Calculated properties

Calculations on Fe2 Pd1 Pt1 Sb4 Ti4 (No. 82) with GGA-PBEsol yield an energy of mixing from Ti2FePtSb2 and Ti2FePdSb2 in the I-42d structure of 0.165 meV/atom.